Computed values

Calculations on Ni2Si2Ta (I4/mmm, No. 139) with r2SCAN+rVV10 yield a mass per unit volume of 9.37 g/cm3, an energy above the lowest-energy combination of other phases of 105 meV atom⁻¹, a cohesion energy of 6.09 eV atom⁻¹ and a density of states at the Fermi level of 0.44 per eV per atom.
Calculations on Be2CF2O3 (Pba2, No. 32) with DFT (r2SCAN) yield a net spin moment of 0.00 μB per atom.